Simulation summary

- gas-phase dissociation Hf(NMe2)(OMe)⁺ → Hf(NMe2)⁺ + OCH3: ωB97M-V//ωB97X-D3(BJ) (remark: not checked against measurements) dissociation energy at 0 K 4.97 eV
- dissociation of CHFBr⁻ into CHF and Br⁻ in the gas phase: ωB97M-V//ωB97X-D3(BJ) (remark: not checked against measurements) dissociation energy at 0 K 0.81 eV
- the gas-phase dissociation HfCl4(NH3)⁺ → HfCl3(NH3) + Cl⁺: ωB97M-V//ωB97X-D3(BJ) (remark: not checked against measurements) dissociation energy at 0 K 8.12 eV
- dissociation of Al(CF3)Cl2⁺ into AlCl2⁺ and CF3 in the gas phase: ωB97M-V//ωB97X-D3(BJ) (remark: not checked against measurements) dissociation energy at 0 K 0.56 eV
- gas-phase dissociation InHMeCl⁻ → InHMe⁻ + Cl: ωB97M-V//ωB97X-D3(BJ) (remark: not checked against measurements) dissociation energy at 0 K 3.95 eV
- gas-phase dissociation GaMe(OH2)⁺ → Ga(OH2)⁺ + CH3: ωB97M-V//ωB97X-D3(BJ) (remark: not checked against measurements) dissociation energy at 0 K 0.78 eV
- gas-phase dissociation CuCl(NCMe)⁺ → CuCl + MeCN⁺, NCMe: acetonitrile: ωB97M-V//ωB97X-D3(BJ) (remark: not checked against measurements; unsure, as CCSD(T) disagrees; the double hybrid and the other functionals disagree) dissociation energy at 0 K 4.84 eV
- ScO + Br⁺ dissociation channel of isolated ScOBr⁺: ωB97M-V//ωB97X-D3(BJ) (remark: not checked against measurements) dissociation energy at 0 K 6.37 eV
- gas-phase dissociation SnH2Ph⁺ → SnHPh⁺ + H: ωB97M-V//ωB97X-D3(BJ) (remark: not checked against measurements) dissociation energy at 0 K 3.03 eV
- dissociation of NbCl4⁻ into NbCl3 and Cl⁻ in the gas phase: ωB97M-V//ωB97X-D3(BJ) (remark: not checked against measurements) dissociation energy at 0 K 3.16 eV
- the gas-phase dissociation GaF3(PMe3)⁻ (in loosely held pieces) → GaF2(PMe3)⁻ (as loosely held pieces) + F: ωB97M-V//ωB97X-D3(BJ) (remark: not checked against measurements) dissociation energy at 0 K 4.01 eV
- C + I⁺ dissociation channel of gas-phase CI⁺: ωB97M-V//ωB97X-D3(BJ) (remark: not checked against measurements) dissociation energy at 0 K 4.33 eV
- dissociation of Mo(PF3)4⁺ into Mo(PF3)3⁺ and PF3 in the gas phase: ωB97M-V//ωB97X-D3(BJ) (remark: not checked against measurements) dissociation energy at 0 K 1.33 eV
- gas-phase elimination of atomic fluorine from MoF4⁺ yielding MoF3⁺: ωB97M-V//ωB97X-D3(BJ) (remark: not checked against measurements) dissociation energy at 0 K 4.47 eV
- the gas-phase dissociation Co(allyl)⁺ → Co + allyl⁺: ωB97M-V//ωB97X-D3(BJ) (remark: not checked against measurements; spin-contaminated) dissociation energy at 0 K 3.38 eV
- the gas-phase dissociation S(OH)(OiPr)⁺ → S(OH)⁺ + OiPr: ωB97M-V//ωB97X-D3(BJ) (remark: not checked against measurements) dissociation energy at 0 K 4.15 eV
- gas-phase dissociation TeCl(NEtMe)⁻ → Te(NEtMe) + Cl⁻: ωB97M-V//ωB97X-D3(BJ) (remark: not checked against measurements) dissociation energy at 0 K 0.66 eV
- gas-phase dissociation InMe2(O2CH)⁺ → InMe2⁺ + O2CH: ωB97M-V//ωB97X-D3(BJ) (remark: not checked against measurements) dissociation energy at 0 K 1.68 eV
- gas-phase dissociation CoCp(CO)(N2)⁺ → CoCp(N2) + CO⁺: ωB97M-V//ωB97X-D3(BJ) (remark: not checked against measurements; the double hybrid and the other functionals disagree) dissociation energy at 0 K 8.66 eV
- gas-phase dissociation AlF3(NHMe2)⁻ (in loosely held pieces) → AlF2(NHMe2) + F⁻: ωB97M-V//ωB97X-D3(BJ) (remark: not checked against measurements; the ion is at best metastable; a dipole-bound anion wouldn't show in this basis) dissociation energy at 0 K 3.16 eV
- the gas-phase dissociation TaOI⁻ → TaO⁻ + I: ωB97M-V//ωB97X-D3(BJ) (remark: not checked against measurements) dissociation energy at 0 K 3.95 eV
- SiH2(NH2) + NH2⁺ product channel in the gas-phase dissociation of SiH2(NH2)2⁺: ωB97M-V//ωB97X-D3(BJ) (remark: not checked against measurements) dissociation energy at 0 K 6.67 eV
- gas-phase dissociation AsHMe⁺ → AsH + CH3⁺: ωB97M-V//ωB97X-D3(BJ) (remark: not checked against measurements) dissociation energy at 0 K 3.82 eV
- gas-phase dissociation ReO(OMe)⁻ → Re(OMe) + O⁻: ωB97M-V//ωB97X-D3(BJ) (remark: not checked against measurements) dissociation energy at 0 K 7.06 eV